First-principles data

1. cubic Pt$_{7}$Cu in #225, Sn$_\text{Cu}$, 25% Sn: r²SCAN (remark: doubtful) DOS within ~0.4 eV of E$_{F}$ 1.044 states/eV per atom
2. M'-lutetium tantalate in #13, Cd$_\text{Lu}$, 1 in 4: SCAN0 theoretical widest band gap in the vicinity of the Fermi level 5.226 eV, total spin magnetic moment of the cell 1 μ_B, largest atomic spin magnetic moment 0.197 μ_B
3. Pt2AgGa2 in P4/mbm: GGA-PBEsol average volume per atom 15.5 A^3/atom
4. trigonal IrPt$_{4}$Ni$_{7}$ in #164, Pd$_\text{Ni}$ (site 1 of 4), 3.57% Pd: GGA-PBEsol cell parameter a 2.650 Å, c-axis lattice parameter 24.92 Å, average of the 12 shortest interatomic distances from the doping site 2.668 Å, relative change in mean atomic volume 0.645 %
5. monoclinic SrCa$_{4}$Au$_{2}$ in #11, (100) surface plane, 7.6 Å film: HSE DOS within ~0.2 eV of E$_{F}$ 0.574 states/eV per atom
6. monoclinic Ba$_{3}$Ga$_{4}$Si$_{2}$ in #12, Ge$_\text{Si}$, 1 in 6: SOGGA DOS within ~0.4 eV of E$_{F}$ 0.504 states/eV per atom
7. tetragonal Ba$_{2}$Sc$_{2}$O$_{5}$ in #123, Ti$_\text{Sc}$, 1 in 8: DSH (remark: doubtful) total spin magnetic moment of the cell 0.500 μ_B, largest atomic spin magnetic moment 0.075 μ_B
8. cubic MoCr$_{4}$Ir in #216, Co$_\text{Ir}$, 1 in 4: GGA-PBEsol (remark: doubtful) total spin magnetic moment of the cell 0.159 μ_B, largest atomic spin magnetic moment 0.187 μ_B